PBEsol run on intermetallic RuCuAl₄, (100) thin film, approx. thickness 12 Å, Ga instead of the outermost Al finished: N(E) within ~0.2 eV of EF = 0.417 states/eV per atom
PBEsol+SOC run on intermetallic La₂Sc, (110) thin film, film thickness ~10 Å finished: N(E) within ~0.2 eV of EF = 1.787 states/eV per atom